DFT results

Compound; Symmetry; Method; Remark; Excess enthalpy over a mechanical mixture of Cc MgZn2O3 and Cc MgCd2O3 [meV per atom]
triclinic CdZn3Mg2O6; P1, no. 1; LDA; doubtful: it includes the strain energy of another functional's geometry; 10.53